optB88-vdW//rev-vdW-DF2 predicts that the dissociation of adsorbed CH$_3$CH(CH$_3$)CH(CH$_3$)CH$_3$ into adsorbed CH$_3$CH(CH$_3$)C(CH$_3$)CH$_3$ and H on Ru(10$\bar{1}$5) (remark: the same calculation in rev-vdW-DF2 missed its lab check) has an E$_a$ from the adsorbed reactant of 0.57 eV and an energy of the activated complex relative to the reactant in the gas phase of -0.39 eV.